We ran rev-vdW-DF2//r2SCAN+rVV10 on (0001)-oriented α-Al2O3 with 0.7 HF/nm² adsorbed on a previously adsorbate-free surface (surface unit cell of 1.37 nm²) and found that its modification-induced vacuum level shift, measured against the potential deep inside the slab is 0.57 eV. We ran HSE06//r2SCAN+rVV10 on an InP(110) slab with 8.2 HBr per nm² adsorbed on its originally bare surface (surface unit cell of 1.47 nm²) (remark: a rebuilt layer, which a real surface needn't reach; r2SCAN+rVV10 missed its lab check on level shifts) and found that its modification-induced vacuum level shift, measured against the potential deep inside the slab is 0.35 eV.